First-principles data

Ba2RhCu (P6_3/mmc) was studied in r2SCAN+rVV10, where its a-axis plasma frequency equals 1.76 eV, its ωp (E ∥ b) equals 1.76 eV, its plasma frequency for light polarized along c equals 2.51 eV and its free-carrier plasma frequency along the direction where it is highest equals 2.51 eV.